- tetragonal NaMnSe2 [I-4m2, No. 119]: SCAN density of states within about 0.2 eV of the Fermi level 0.355 states/eV per atom, mean Fermi velocity 4.033 10⁵ m/s, spin polarisation near the Fermi level 99.98 %, largest spin moment on one atom 4.049 μB
- tetragonal HfZrCu [P4/mmm, No. 123]: r²SCAN+rVV10 (remark: doubtful: the average over energy may be far from the value at the Fermi level itself, and can even change the other way) density of states within about 0.2 eV of the Fermi level 0.510 states/eV per atom
- cubic BaCu2 [Fd-3m, No. 227]: r2SCAN density of states within about 0.2 eV of the Fermi level 0.331 states/eV per atom, Drude plasma energy (mean over directions) 2.490 eV, resistivity times mean free path, ρλ (mean over directions) 32.39 10⁻¹⁶ Ω m²
- rhombohedral Ti3Zr3Au2 [R32, No. 155], lattice fixed to that of Ti3Nb3Au2: HSE06 density of states within about 0.2 eV of the Fermi level 0.537 states/eV per atom
- monoclinic Ta3Al2Si4 [C2, No. 5], lattice fixed to that of Mo3Al2Si4: PBEsol density of states within about 0.2 eV of the Fermi level 0.172 states/eV per atom
- tetragonal PdNiSn4 [P4/mmm, No. 123], lattice fixed to that of PdAuSn4: HISS+SOC density of states within about 0.2 eV of the Fermi level 0.339 states/eV per atom
- tetragonal MoGaSb [I4mm, No. 107], lattice fixed to that of MoAlSb: PBEsol density of states within about 0.2 eV of the Fermi level 0.197 states/eV per atom, mean Fermi velocity 3.376 10⁵ m/s, Drude plasma energy (mean over directions) 1.807 eV, Drude plasma energy (in the basal plane) 1.681 eV, Drude plasma energy (along c) 2.036 eV, resistivity times mean free path, ρλ (mean over directions) 61.62 10⁻¹⁶ Ω m²
- RuNiAgAl2 [I4mm], +0.75% biaxial strain in the (001) plane: r²SCAN+rVV10 (remark: doubtful: the average over energy may be far from the value at the Fermi level itself, and can even change the other way) density of states within about 0.2 eV of the Fermi level 0.380 states/eV per atom
- NiAs-type IrSn [P63/mmc], at 6 GPa: GAM density of states within about 0.2 eV of the Fermi level 0.380 states/eV per atom, mean Fermi velocity 7.991 10⁵ m/s
- orthorhombic TaNb2WP4 [Pmm2, No. 25]: HSE06 density of states within about 0.2 eV of the Fermi level 0.328 states/eV per atom
- TaFePtPd [I-4m2], -1% biaxial strain in the (001) plane: MS1 density of states within about 0.2 eV of the Fermi level 0.450 states/eV per atom, mean Fermi velocity 4.146 10⁵ m/s, spin polarisation near the Fermi level -30.15 %, largest spin moment on one atom 2.208 μB, energy relative to the unstrained cell 3.565 meV/atom, mean in-plane stress, positive in tension -3.897 GPa
- orthorhombic TiRh2 [Cmmm, No. 65], +1% biaxial strain parallel to (001): PBEsol density of states within about 0.2 eV of the Fermi level 0.696 states/eV per atom, energy relative to the unstrained cell 2.997 meV/atom, mean in-plane stress, positive in tension 3.259 GPa
- tetragonal BaZnSi3 [I-4m2, No. 119], lattice fixed to that of BaZnAl3: r²SCAN+D4+SOC density of states within about 0.2 eV of the Fermi level 0.384 states/eV per atom
- tetragonal Zr2Ni2GeSi [P4mm, No. 99]: WC density of states within about 0.2 eV of the Fermi level 0.570 states/eV per atom
- moncheite (PtTe2): rev-vdW-DF2 density of states within about 0.2 eV of the Fermi level 0.426 states/eV per atom, mean Fermi velocity 5.225 10⁵ m/s
- Au4Al3 [I4/mmm]: LDA density of states within about 0.2 eV of the Fermi level 0.168 states/eV per atom